Calculated properties

reaction Mo((CH3)3CN)2(N(CH3)2)2(g) + NH3(g) → Mo(s) + 5 HCN(g) + 7 CH4(g)
functional: ωB97M-V with measured sublimation enthalpies
remark: this method missed its lab check
reaction enthalpy ΔH at T = 298 K: 2.50 eV

β-Si3N4 (P63/m), interstitial O, net spin 1 μB at charge +1 and 0 μB at charge 0, in a metastable form at charge 0
functional: hybrid DFT (HSE06)
remark: such energies were too low in their lab check
vertical emission energy for radiative electron capture at charge state +1: 3.88 eV
Franck-Condon photoionization energy for hole release from charge +1: 1.89 eV

NH₃* + Cl* → NH₂* + HCl* on CoSi₂(110) (Co/Si termination)
functional: harmonic transition-state theory on RPBE//rev-vdW-DF2
log10 of the forward rate constant in site⁻¹ s⁻¹ at 200 °C and unit coverages: 0.3
log10 of the forward rate constant in site⁻¹ s⁻¹ at 300 °C and unit coverages: 2.4
log10 of the forward rate constant in site⁻¹ s⁻¹ at 400 °C and unit coverages: 3.9
log10 of the reverse reaction rate per site in s⁻¹ at unit coverages and 300 °C: 8.4

Ta at the symmetric tilt GB in hcp Ru with boundary plane (10-11) and tilt axis [1-210], areal solute density 1.52 atoms/nm²
functional: RPBE
remark: the same calculation in r2SCAN missed its lab check
segregation energy at the most stable site, relative to the most stable site in bulk Ru (negative = bound): -0.35 eV